DFT results

Crystal; Space group; Case; Theory; Volume [Å³/atom]
rhombohedral Zn2Co3NiO8; R-3m; -; PBE+U; 9.8
tetragonal Sn2GeSiO8; I-4; (100) plane strained biaxially by -0.75%; PET-OMat-S (machine-learned potential); 10.4